DFT results

monoclinic AgP$_{3}$O$_{6}$ [#10] by GGA-PBEsol → mean distance from the P site to its first shell of neighbours 2.156 Å
monoclinic InAlBP$_{3}$ [#8] by r²SCAN → mean distance from the P site to its first shell of neighbours 2.193 Å